DFT results

Crystal, System, Theory, Remark, C_Q (e²qQ/h) of ¹¹⁵In [MHz]
amorphous In-Ga oxide (In:Ga = 3:1), "In atom (bonded to 6 O; 3.06 Å from the defect) at interstitial H (charge +1; as a hydroxyl; nearest metals Ga at 2.5 Å, In at 2.6 Å, In at 2.9 Å, In at 3.0 Å and In at 3.1 Å)", LAK on r²SCAN geometries, "such values missed their lab check, which had only other elements; a learned potential made the glass", 108